DFT results

We ran PET-OMat-S (machine-learned potential) on monoclinic Ti2W2Co3PtSi8 (#12) (remark: doubtful: the cell and its end members may not have kept one structure) and found that its energy of mixing from TiWPt2Si4 and TiWCo2Si4 in the P2/m structure is 2.154 meV/atom.